A defect pair of a Ca substitutional on Hf and the Cu interstitial in monoclinic HfO2 in P2_1/c, monoclinic (charge +2, spin 1/2, about C1 symmetry, nucleus: Hf with 7 O at 2.04 to 2.23 Å, 2.1 Å from the atom with the most spin) was studied in r2SCAN on HSE06 geometries (remark: the isotropic part lacks core polarization), where its ¹⁷⁷Hf Fermi contact hyperfine interaction equals -14.4 MHz and its ¹⁷⁷Hf dipolar HFC A_dip (A∥ = A_iso + 2A_dip) equals -0.51 MHz.